trigonal Nb₂N (#162), C interstitial, alternative low-energy site, C kicks out a host N atom and occupies its site, coordinated by 6 Nb and 1 N, 0.14 Å from the nearest ideal N position, with host N displaced off-lattice by r2SCAN meta-GGA → smallest ħω of the three localized C modes in a rigid host lattice 76 meV, second-lowest of the three local vibrational mode energies of C (host atoms fixed) 76 meV, highest C vibrational frequency ħω in the rigid-lattice approximation 81 meV